## a single Ir adatom on graphene under 3% of biaxial tension
r2SCAN+rVV10 results
distance to the nearest C atom (at its lowest site): 2.05 Å
height above the clean surface's outermost atom (at its lowest site): 2.05 Å
Bader charge (at its lowest site): 0.14 e
magnitude of its Hirshfeld spin moment (at its lowest site): 1.02 μB